MS-B86bl gives neutral antisite gallium on the silver sublattice (GaAg) in tetragonal GaAgMg₂Ba (I4mm, No. 107) (simulation box of 25 atoms) a density of states within about 0.4 eV of the Fermi level of 0.623 states/eV per atom.
DFT-PBEsol predicts that the monoclinic ordered NaCl₀.₈Br₀.₂(110) surface (C2/m, No. 12) (slab thickness = 11.4 Å) has a surface energy of 0.39 J/m².
evGW0@r2SCAN gives CdZn4O5 (Imm2) a calculated widest gap near the Fermi level of 1.692 eV and a calculated gap between filled and empty levels of 1.692 eV.
DFT (LDA) gives the (010) surface of SnGeBi2Se5 (Cm) (5.8 Å film) an ionization potential of 5.01 eV.
PET-OMAD-S (machine-learned potential) gives rhombohedral WMoBa₃O₉ (R3c, No. 161) a volume of 14.5 Å³ per atom.
DFT (r2SCAN) predicts that the orthorhombic ZrSc₂O(100) surface (Cmmm, No. 65) (slab thickness = 7.2 Å) has a density of states within about 0.2 eV of the Fermi level of 0.926 states/eV per atom.
hybrid DFT (HSE06) gives a (100) film of BiSnIn (approx. thickness 9 Å, Tl instead of the outermost In) a calculated band gap of 0.00 eV.
mBEEF gives a neutral Ti-on-Ag antisite in Ti3Ag2 (I4/mmm) (25-atom cell) a density of states within about 0.4 eV of the Fermi level of 1.147 states/eV per atom.
hybrid DFT (HSE06) predicts that Chevrel-phase Mo₃Se₄ has a calculated widest gap near the Fermi level of 1.334 eV and a calculated gap between filled and empty levels of 0.062 eV. Measurements on it find a band gap of 0 eV (Chevrel phase, a metal, no gap).
rSCAN gives a neutral Se interstitial in Pd2AsSe (P21/c) (32-atom cell, from the pure elements) (remark: doubtful: it includes the strain energy of another functional's geometry) a formation energy of 2.17 eV.
DFT (LDA) gives a neutral N interstitial in Zr5TiN6 (P-3m1) (36-atom cell, from the pure elements) (remark: doubtful: it includes the strain energy of another functional's geometry) a formation energy of 1.79 eV.
hybrid DFT (HSE06) predicts that tetragonal Al₄Co₅Cr (P4/mmm, No. 123) has a calculated band gap of 0.00 eV.
DFT (LDA) predicts that ScInGaN3 (Cm) has a calculated widest gap near the Fermi level of 1.469 eV and a calculated gap between filled and empty levels of 1.469 eV.
DFT-PBEsol gives the tetragonal Hf₄CN₃(110) surface (P4/mmm, No. 123) (slab thickness = 9.1 Å) a surface energy of 1.74 J/m².
DFT-PBEsol gives a neutral tin vacancy (VSn) in tetragonal SnIn₃ (P4/mmm, No. 123) (simulation box of 32 atoms) (remark: doubtful) a density of states within about 0.4 eV of the Fermi level of 0.481 states/eV per atom.
vdW-DF-cx predicts that tetragonal IrTaBa (P4/nmm, No. 129) has a calculated band gap of 0.00 eV.